Calculated properties

| Compound | Space group | System | Method | Defect formation energy at the valence band maximum (q = -3) [eV] |
|---|---|---|---|---|
| AgHg2AlTe4 | I-42m | Ni replacing Al (Ni(Al)), defect formation energy minimized over growth conditions | r2SCAN+rVV10 with HSE06 band edges | 4.22 |